Simulation summary

crystal; symmetry; theory; remark; ΔH_mix relative to SnBi4S7 (Cm) and SnAs4S7 (Cm) [meV/atom]
SnBiAs3S7; No. 8; LDA; doubtful: it includes the strain energy of another functional's geometry; -9.448